crystal	system	functional	remark	calculated gap of the thin slab with its surface states (before the step) [eV]	calculated gap of the thin slab with its surface states (at the transition state) [eV]	calculated gap of the thin slab with its surface states (after the step, with any gaseous product gone) [eV]
amorphous SiO2 with 1.4 free OH per nm²	etch step (*O)2SiF2 + HF(g) + HF(g) → (*O)SiF3 + *OH + HF(g) (HF breaking the Si-O back bond, with a second HF as the proton's relay; once the site has reacted with 1 HF), at the Si that starts bonded to F at 1.58, F at 1.58, O at 1.59 and O at 1.60 Å, whose 1.60 Å bond breaks, 1.45 nm² cell	r2SCAN+rVV10	one patch of a glass that a learned potential made; one site of one small amorphous model; the surface is metastable, as it has a lower form	5.88	5.84	5.96